DFT results

Li$_{2}$CuW$_{2}$O$_{8}$ in P-1, +1.5% uniaxial strain along [100]; revPBE (remark: doubtful); m$_{h}$* (harmonic average over directions): 1.620 m₀
MgCdPb$_{2}$O$_{4}$ in I4mm, +0.8% biaxial strain in the (001) plane; r2SCAN+rVV10; m$_{h}$* (harmonic average over directions): 1.063 m₀; strain-induced change in total energy: 1.073 meV per atom; average in-plane stress (tensile positive): 1.213 GPa
NiWO$_{4}$ in P2/c, -0.75% biaxial strain in the (001) plane; GGA-PBE (remark: doubtful); m$_{h}$* (harmonic average over directions): 1.726 m₀
MgCd$_{3}$S$_{2}$Se$_{2}$ in P3m1; PBEsol+D3; m$_{h}$* (harmonic average over directions): 0.322 m₀; VRH shear modulus G: 12.85 GPa; VRH Young's modulus: 36.16 GPa; stiffness matrix element C11: 83.20 GPa; stiffness matrix element C12: 58.36 GPa
BiSi$_{2}$NbO$_{8}$ in I-4m2, +1.5% uniaxial strain along [001]; GGA-PBE; m$_{h}$* (harmonic average over directions): 0.571 m₀; strain-induced change in total energy: 2.722 meV per atom; σ (uniaxial, tension positive): 4.971 GPa
calcite-type InBO3 in R-3c; LDA; m$_{h}$* (harmonic average over directions): 1.518 m₀
BaCaMg4P4 in P2/m, +3% biaxial strain in the (100) plane; GLLB-SC; m$_{h}$* (harmonic average over directions): 0.450 m₀
Bi3SbS3Te3, sheet, +2% biaxial strain in its plane; GGA-PBE (remark: doubtful); m$_{h}$* (harmonic average over directions): 1.210 m₀
Zn2SnGeO6 in R3; GGA-PBE (remark: doubtful); m$_{h}$* (harmonic average over directions): 2.459 m₀
SnGe$_{2}$O$_{6}$ in C222; GGA-PBE (remark: doubtful); m$_{h}$* (harmonic average over directions): 3.336 m₀
YSnSbS$_{4}$, two-dimensional structure, on the lattice of ScSnSbS4; GLLB-SC; m$_{h}$* (harmonic average over directions): 0.413 m₀
K3Sb in P63/mmc, at 2 GPa; GGA-PBE (remark: doubtful); m$_{h}$* (harmonic average over directions): 1.450 m₀
ordered Ge$_{2.5}$Si$_{0.5}$N$_{4}$ in F-43m, +1.5% uniaxial strain along [001]; GGA-PBE (remark: doubtful); m$_{h}$* (harmonic average over directions): 0.710 m₀
SnSiO4 in P21, at 1.5 GPa; RPBE+D3; m$_{h}$* (harmonic average over directions): 4.416 m₀
Pb2STe in Pmm2, -3% biaxial strain in the (100) plane; r²SCAN (remark: doubtful); m$_{h}$* (harmonic average over directions): 0.206 m₀
ordered Hf$_{0.75}$Ti$_{0.25}$O$_{2}$ in P4/mmm; GGA-PBE (remark: doubtful); m$_{h}$* (harmonic average over directions): 0.650 m₀